Crystal  Space group  Method  Lowest ω_opt(Γ) (< 0 if imaginary) [cm-1]
trigonal Te  P3_121  PBE+D3(BJ)  80.93